Calculated properties

| formula | symmetry | system | expt. | theory | result |
|---|---|---|---|---|---|
| La<sub>3</sub>CdO<sub>4</sub> | Pm-3m | phosphorus-on-oxygen substitution (next to 6 La), 12.5% P substitution | - | r2SCAN | lattice constant a 5.262 Å; mean distance from the doped site to its 6 nearest neighbours 2.712 Å; change in volume per atom 8.270 % |
| GeSSe | Pmm2 | - | GeSSe (β): density = 3.6 g/cm³ (after shock compression) | HSE06+D3 | lattice constant a 3.514 Å; lattice constant b 3.626 Å; lattice constant c 6.022 Å; density 3.975 g/cm³; mean distance to the nearest neighbour 2.283 Å; mean spacing of the layers 6.022 Å |
| Ca<sub>6</sub>Pt<sub>5</sub>Au | Immm | - | - | r2SCAN | lattice constant a 4.934 Å; lattice constant b 6.978 Å; lattice constant c 14.81 Å |
| Y<sub>2</sub>Ir<sub>3</sub>CoGa<sub>4</sub> | P-4m2 | - | - | r2SCAN | lattice constant a 4.150 Å; lattice constant c 10.15 Å |